Calculated properties

We ran band alignment in G0W0 (on r2SCAN's bands) on a RbPb₂I₄Br(001) slab (space group I4/mcm, no. 140) (against: water) (remark: about 0.9 eV less on a face of like energy; the crystal distorts in a learned potential) and found that its height of the G0W0 conduction band minimum above the proton reduction level at pH 7 is 1.45 eV.